First-principles data

| Formula | Space group | Method | Result |
|---|---|---|---|
| (010)-oriented Hf2PbZr surface | Cmcm | DFT-r2SCAN | surface formation energy 1.32 J m-2 |
| O4SnV | Cmmm | DFT-HSE06 | calculated minimum direct band gap 2.92 eV |
| CaO3Sn | Pnma | TASK | calculated TASK band gap indirectness (E_dir − Eg) 0.11 eV |
| Bi5KS8 | Cm | an optimally tuned hybrid (PBE-based, with a spin-orbit correction) | calculated Eg^dir − Eg (optimally tuned hybrid) 0.15 eV |